(110) RuTa₃ surface (space group Fm3̄m), 6.8 Å thick by DFT (PBEsol) → DOS near EF (about ±0.2 eV) 1.073 states/eV per atom
Au3Ag8 (space group C2/m), (100) surface, 4.4 Å film by AM05 (remark: doubtful) → DOS near EF (about ±0.2 eV) 0.321 states/eV per atom
(101̄0) Hf₆PSi₂ surface (space group P6̄2m), 18.6 Å thick by DFT (PBEsol) → DOS near EF (about ±0.2 eV) 0.567 states/eV per atom
LaIr2In2 (space group I4/mmm), (100) surface, 8.6 Å film by hybrid DFT (HSE06) → DOS near EF (about ±0.2 eV) 0.463 states/eV per atom
AgAl (space group C2/m) by r2SCAN+D3(BJ)+SOC → DOS near EF (about ±0.2 eV) 0.253 states/eV per atom
Sn₃Te (space group P4/mmm) by DFT (r2SCAN) → DOS near EF (about ±0.2 eV) 0.408 states/eV per atom
(101) Al₄HfTi₂ surface (space group I4/mmm), 4.1 Å thick by DFT (r2SCAN) → DOS near EF (about ±0.2 eV) 1.406 states/eV per atom
TiV₂, slab model of the (110) surface, ca. 9 Å thick by MS-PBEl → DOS near EF (about ±0.2 eV) 1.518 states/eV per atom
(101̄1) GaMg₃ surface (space group R3̄m), 10.4 Å thick by r2SCAN+D3(BJ)-ATM+SOC (remark: doubtful: the cells may differ in a second way, such as a distortion that only some of them made, so their differences needn't come from the stated change) → DOS near EF (about ±0.2 eV) 0.279 states/eV per atom
(110) AuTa₈ surface (space group I4/mmm), 6.8 Å thick by hybrid DFT (HSE06) → DOS near EF (about ±0.2 eV) 0.893 states/eV per atom
(100) layered perovskite O₄Sr₂V surface, 9.4 Å thick by DFT (PBEsol) → DOS near EF (about ±0.2 eV) 0.238 states/eV per atom, spin polarization ratio near the Fermi energy 86.10 %, largest local magnetic moment (spin contribution) 0.975 μB
Ge₂LaNiZn (space group I4̄m2) by hybrid DFT (HSE06) → DOS near EF (about ±0.2 eV) 0.223 states/eV per atom
(100) Ag₂GeSiSr surface (space group I4mm), 6.6 Å thick by HISS → DOS near EF (about ±0.2 eV) 0.253 states/eV per atom
Zr3NbC2N2 (space group R-3m) by BEEF-vdW → DOS near EF (about ±0.2 eV) 0.325 states/eV per atom
Sc₂Y₃, slab model of the (001) surface, t_film ≈ 8 Å, surface ∥ parent {11-21}_hex, La replacing the outermost Sc by r2SCAN-L → DOS near EF (about ±0.2 eV) 1.731 states/eV per atom
(112̄0) CaPPt surface (space group P6₃/mmc), 4.0 Å thick by DFT (r2SCAN) → DOS near EF (about ±0.2 eV) 0.746 states/eV per atom
(110) AlCoRhZn surface (space group F4̄3m), 8.2 Å thick by DFT (PBEsol) → DOS near EF (about ±0.2 eV) 0.905 states/eV per atom, largest local magnetic moment (spin contribution) 0.925 μB
(100) AlMoSb surface (space group I4mm), 8.6 Å thick by HSEsol → DOS near EF (about ±0.2 eV) 0.396 states/eV per atom
(110) ordered Hf₀.₇₅Zr₀.₂₅C surface (space group P4/mmm), 6.9 Å thick by HISS → DOS near EF (about ±0.2 eV) 0.070 states/eV per atom
V (vanadium metal) (space group Im3̄m), (101̄0) facet, 11.1 Å thick by hybrid DFT (HSE06) → DOS near EF (about ±0.2 eV) 1.129 states/eV per atom
ZrCoPt2 (space group I4/mmm), (100) surface, 7.8 Å film by AM05 → DOS near EF (about ±0.2 eV) 0.979 states/eV per atom, spin polarization ratio near the Fermi energy -48.15 %, largest local magnetic moment (spin contribution) 1.843 μB
(100) Ag₅Cu₄ surface (space group Fmm2), 7.8 Å thick by hybrid DFT (HSE06) (remark: doubtful) → DOS near EF (about ±0.2 eV) 0.272 states/eV per atom
Al₃Co (space group P6₃/mmc) by DFT-LDA → DOS near EF (about ±0.2 eV) 0.201 states/eV per atom
Bi₂CuO₄ (bismuth cuprate) (space group I4/mmm), (100) facet, 7.8 Å thick by DFT-LDA → DOS near EF (about ±0.2 eV) 0.461 states/eV per atom